Calculated properties

DFT-LDA predicts that the point defect Vac_Rh⁰ in cubic BCa₂Rh₆ (space group Fm-3m, No. 225) (supercell size: 36 atoms) has a density of states within about 0.4 eV of the Fermi level of 0.873 states/eV per atom.
HSE06 hybrid DFT predicts that the (110) surface of BaSr2Ca3 (space group P4/mmm) (6.5 Å film) has a theoretical band gap of 0.0 eV.
GGA-PBEsol predicts that monoclinic ordered Rb₀.₂Na₀.₈I(010) (space group C2/m, No. 12) (9.3 Å thick layer) has an ionization energy of 5.6 eV.
MACE-MPA-0 (machine-learned potential) predicts that the point defect Er_Ti (6-fold site) in titanium(IV) oxide-B (sublattice concentration 1/12) has a substitution energy of 0.0 eV.
GGA-PBEsol gives a 2D slab of CoMn₂O₆ a largest spin moment on one atom of 2.455 μB.
r2SCAN+SOC predicts that the point defect W_Zr (12-fold site) in monoclinic Cu₄Si₄Zr₃ (space group C2/m, No. 12) (sublattice concentration 1/9) has a density of states within about 0.4 eV of the Fermi level of 0.400 states/eV per atom.
r2SCAN meta-GGA predicts that tetragonal MgPt₄Sc₅(110) (space group P4/mmm, No. 123) (9.4 Å thick layer) has a theoretical band gap of 0.0 eV.
GGA-PBEsol predicts that orthorhombic Au₃CuMg₂(010) (space group Cmmm, No. 65) (20.2 Å thick layer) has a density of states within about 0.2 eV of the Fermi level of 0.282 states/eV per atom.
HSE06 hybrid DFT gives KAuC2 (space group P4/mmm) a theoretical band gap of 2.6 eV.
r2SCAN meta-GGA gives the point defect Vac_B⁰ in triclinic BH₃Na (space group P-1, No. 2) (60-atom simulation cell, with respect to the elemental phases) a formation energy of 2.8 eV.
r2SCAN meta-GGA gives the point defect Vac_Al⁰ in cubic AlZn₇ (space group Fm-3m, No. 225) (supercell size: 32 atoms) (remark: doubtful) a density of states within about 0.4 eV of the Fermi level of 0.317 states/eV per atom.
r2SCAN meta-GGA gives the point defect Vac_Zn⁰ (site 2 of 2) in orthorhombic AuSr₂Zn₃ (space group Fmmm, No. 69) (supercell size: 36 atoms) a mean outward shift of the defect site's first shell of neighbours of 0.109 Å and a largest shift of a host atom of 0.140 Å.
HSE06 hybrid DFT gives orthorhombic Au₇PtTi (space group Imm2, No. 44) a volume of 17 Å³ per atom.
GGA-PBEsol predicts that the point defect Nb_Sn in orthorhombic dicalcium stannate (space group Pbam, No. 55) (sublattice concentration 1/4) (remark: doubtful) has a net spin moment of the cell of 0.500 μB.
PET-OMAD-S (machine-learned potential) gives orthorhombic AsS₃Sc₄ (space group Cmmm, No. 65) a volume of 18 Å³ per atom.
r2SCAN meta-GGA gives H substituting for O in BaMnCO3F2 (space group P63/m) (1 in 18) a substitution energy of 5.2 eV.
GAM predicts that the (001) surface of Ni5Ga6 (space group Immm) (5.9 Å film) (remark: doubtful: it includes the strain energy of another functional's geometry) has a surface energy of 1.5 J/m².
TM gives Bi substituting for Y (next to 2 As and 4 Se) in Y4AsSe3 (space group I4/mmm) (1 in 16) (remark: doubtful: it includes the strain energy of another functional's geometry) a substitution energy of 4.2 eV.
PET-OMat-S (machine-learned potential) gives orthorhombic Pt₂ScSi(010) (space group Cmcm, No. 63) (14.6 Å thick layer) a surface energy of 1.7 J/m².
r2SCAN+SOC gives the point defect Ge_C (site 3 of 3) in rhombohedral C₃NTa₆ (space group R3, No. 146) (sublattice concentration 1/12) a density of states within about 0.4 eV of the Fermi level of 0.357 states/eV per atom.
r2SCAN meta-GGA gives the (100) surface of IrPTe (space group Pmn21) (9.6 Å film) a work function of 4.9 eV.
HSE06 hybrid DFT predicts that rhombohedral Ag₆AsO₈P (space group R3, No. 146) (remark: doubtful) has a theoretical band gap of 1.5 eV.
HISS+SOC predicts that tetragonal ordered Rb₀.₈K₀.₂F(100) (space group I4/mmm, No. 139) (5.9 Å thick layer) has an electron affinity of 0.7 eV.
PET-MAD-S 1.6 (machine-learned potential) gives the (10-10) surface of Hf2ZnC (space group P63/mmc) (14.0 Å film) a surface energy of 2.4 J/m².
GGA-PBEsol predicts that tetragonal AlIr₆Nb₂Si₃ (space group I4mm, No. 107) has a volume of 14 Å³ per atom.
r2SCAN meta-GGA predicts that tetragonal CdSeTe₂Zn₂(100) (space group I-4m2, No. 119) (4.3 Å thick layer) has an ionization energy of 5.5 eV.
r2SCAN+SOC gives substitutional vanadium on the niobium site (site 2 of 2) in orthorhombic IrNb (space group Pmma, No. 51) (sublattice concentration 1/12) a density of states within about 0.4 eV of the Fermi level of 0.862 states/eV per atom.
PET-OMat-S (machine-learned potential) predicts that tetragonal Pt₈V(110) (space group I4/mmm, No. 139) (11.7 Å thick layer) has a surface energy of 1.8 J/m².
MS-B86bl predicts that rhombohedral AuMg₄Pd₂Rh (space group R-3m, No. 166) has a theoretical band gap of 0.0 eV.
SOGGA11 predicts that the point defect Pbᵢ⁰ in triclinic Pb₆SSe₄Te (space group P1, No. 1) (36-atom simulation cell, with respect to the elemental phases) (remark: doubtful: it includes the strain energy of another functional's geometry) has a formation energy of 1.9 eV.
SevenNet-l3i5 (machine-learned potential) gives the point defect Si_Zn⁰ (site 3 of 3) in tetragonal GeSi₃Sr₂Zn₄ (space group P-4m2, No. 115) (30-atom simulation cell, with respect to the elemental phases) a formation energy of 0.5 eV.
DFT-LDA predicts that rhombohedral zinc monoselenide(11-20) (space group R3m, No. 160) (4.0 Å thick layer) (remark: doubtful: it includes the strain energy of another functional's geometry) has a surface energy of 0.4 J/m². Experiment gives ZnSe (F-43m) a surface energy of 0.6 J/m² ((110) face, fracture energy, fracture experiments).